r²SCAN+rVV10 run on Sn3P4 in R-3m finished: ratio of absorption cross-section to particle volume for a small sphere suspended in water at wavelengths of 400 to 700 nm = 10 μm²/μm³, ratio of absorption cross-section to particle volume for a small sphere suspended in water at wavelengths of 700 to 1350 nm = 4.3 μm²/μm³
r²SCAN+rVV10 run on SnAg4Te5 in I4/m finished: number of electrons in occupied 4d states per Ag atom = 9.8, normalized first moment of the occupied Ag 4d projected density of states about E_F = -4.46 eV, number of electrons in occupied 5s states per Sn atom = 1.6, normalized first moment of the occupied Sn 5s projected density of states about E_F = -7.06 eV, number of electrons in occupied 5p states per Sn atom = 2.2, number of electrons in occupied 5s states per Te atom = 1.8
r2SCAN run on Ni2Y2B2CN in P4mm finished: unscreened Drude ħω_p = 4.01 eV, lowest of the three principal unscreened plasma energies = 3.85 eV, first (lowest) plasmon energy = 9.75 eV, total solar absorptance of an opaque surface = 50 %, T_lum (film thickness 10 nm) = 35 %, hyperbolic window width = 0.00 eV
r²SCAN+rVV10 shifted to the HSE06 gap run on C12H8N2O4Pd in P2_1/c finished: long-wavelength limit of the optical refractive index n_∞ = 1.89, ε_∞ = 3.56, real part of the complex refractive index at 589 nm = 1.95, static electronic birefringence = 0.463, refractive-index anisotropy at 589 nm = 0.509, Abbe number (ν_d) = 20